First-principles data

La6PdGe2 in P-62m by r2SCAN → bulk modulus 49 GPa
K5PPo in P4/mmm by r²SCAN shifted to the HSE06 gap + spin-orbit coupling → static refractive index n(0) 2.32, high-frequency relative permittivity 5.39, index of refraction at 589 nm 2.65, Δn(λ → ∞) 0.033, birefringence Δn at 589 nm 0.106, direct absorption onset at α = 1 μm⁻¹ 0.98 eV
Rh5IrPt2 in I4/mmm by r2SCAN → Rh 4d contribution to N(EF) in states per eV per Rh atom 1.22, Ir 5d contribution to N(EF) in states per eV per Ir atom 1.15, Pt 5d contribution to N(EF) in states per eV per Pt atom 0.88
FeVTe4 in C2/m by HSE06 → calculated band gap 0.00 eV
FrInO2 in I-42d by HSE06 → calculated minimum vertical gap between the valence and conduction bands 3.09 eV, calculated band gap including spin-orbit coupling 3.07 eV, calculated lowest direct bandgap including spin-orbit interaction 3.07 eV
AgGaIBr3 in P1 by r²SCAN+rVV10 → bulk modulus 13 GPa
RbK3Cr2O8 in P-3m1 by HSE06 → calculated band gap 4.53 eV
CH3Cl in Cmc21 by r²SCAN+rVV10 → electron effective mass along [010] 0.72 m_e, electron effective mass along [001] 1.1 m_e, effective electron mass in the a direction 1.1 m_e
γ-K5YbMo4O16 by r²SCAN shifted to the HSE06 gap → index of refraction at 589 nm almost perpendicular to the ab-plane 1.72, n (E ∥ b, λ = 589 nm) 1.73, index of refraction at 589 nm along a principal axis tilted 9° from a 1.75
InSb3 in Amm2 by r²SCAN+rVV10 → mean net atomic charge of In from Bader analysis 0.48 e, mean net atomic charge of Sb from Bader analysis -0.16 e
Rb2KMoF6 in Fm-3m by r²SCAN+U → average Bader volume per Rb atom 28.1 Å^3, average Bader volume per K atom 17.3 Å^3, average Bader volume per Mo atom 12.4 Å^3, average Bader volume per F atom 16.9 Å^3
Sr2ZnRhO6 in I4/m by r2SCAN → electron DOS effective mass 2.2 m_e, Nc at room temperature 8.2e+19 cm^-3, spacing of the two lowest conduction bands in the spin channel of the CBM 0.24 eV, effective hole mass 2.5 m_e, hole density-of-states effective mass 2.4 m_e, 300 K effective density of valence-band states NV 9.6e+19 cm^-3